mercury phosphide HgP2 (P63/mmc, no. 194), at 8 GPa / rVV10 (remark: without LO-TO splitting) / highest zone-center phonon: 499 cm-1
Mg-Zn compound Mg2Zn3 (R-3m, no. 166) / hybrid DFT (HSE06) (remark: without LO-TO splitting) / highest zone-center phonon: 235 cm-1
osmium ruthenium antimonide OsRuSb4 (P2/m, no. 10) / DFT (PBEsol) (remark: without LO-TO splitting) / highest zone-center phonon: 240 cm-1
ZnHg4SSe4 (Imm2, no. 44) / DFT (r2SCAN) (remark: without LO-TO splitting) / highest zone-center phonon: 251 cm-1
Ta-Co-Rh compound TaCoRh (C2/m, no. 12) / DFT (r2SCAN) (remark: without LO-TO splitting) / highest zone-center phonon: 261 cm-1
Sr-Ni-Au-Cd compound SrNiAuCd (R3m, no. 160), +4.5% biaxial strain in the (11-20) plane, other dimensions held / DFT (r2SCAN) (remark: without LO-TO splitting) / highest zone-center phonon: 173 cm-1
K2SeS (P63mc, no. 186), +4.5% biaxial strain in the (0001) plane, other dimensions held / DFT (PBEsol) (remark: without LO-TO splitting) / highest zone-center phonon: 354 cm-1
silver cadmium lead sulfide Ag2CdPbS4 (I-42m, no. 121) / DFT (PBEsol) (remark: without LO-TO splitting) / highest zone-center phonon: 283 cm-1
Sn2SeS (C2/m) / DFT (PBEsol) (remark: without LO-TO splitting) / highest zone-center phonon: 194 cm-1
V-Ni compound V2Ni3 (I4/mmm, no. 139), on the lattice of V2Pd3 / hybrid DFT (HSE06) (remark: without LO-TO splitting) / highest zone-center phonon: 205 cm-1
tantalum tungsten arsenide TaWAs2 (Imm2, no. 44) / DFT (PBEsol) (remark: without LO-TO splitting) / highest zone-center phonon: 281 cm-1
Sn2SiGe2 (R3m, no. 160) / PET-OMat-S (machine-learned potential) (remark: without LO-TO splitting) / highest zone-center phonon: 353 cm-1
vanadium molybdenum nitride VMoN2 (P312, no. 149) / PET-OMat-S (machine-learned potential) (remark: without LO-TO splitting) / highest zone-center phonon: 612 cm-1
calcium indium gallium arsenide Ca2InGaAs2 (P4mm, no. 99), at 3 GPa / DFT (PBEsol) (remark: without LO-TO splitting) / highest zone-center phonon: 252 cm-1
W-Rh compound W2Rh (Fd-3m, no. 227), on the lattice of Cr2Rh / hybrid DFT (HSE06) (remark: without LO-TO splitting) / highest zone-center phonon: 449 cm-1
Ca-Cu-In compound CaCu4In (F-43m, no. 216), -0.75% uniaxial strain along [001] / PET-OMat-S (machine-learned potential) (remark: without LO-TO splitting) / highest zone-center phonon: 244 cm-1